Calculated properties

Within r²SCAN+rVV10, a surface O atom (bonded to 4 Mg, and to N of the adsorbate; 0.6 Å above the adsorbate-free surface's top heavy atom) beside reacted NF3 (split into FN (on Mg and O) and 2 × F (on Mg)) on clean (100)-oriented MgO surface (coverage 0.71 per nm²) (remark: other products may be lower) is found to have a smallest bond length d(O–Mg) of 2.30 Å, a longest O–Mg bond length of 2.46 Å and a substrate–adsorbate bond distance d(O–N) of 1.22 Å.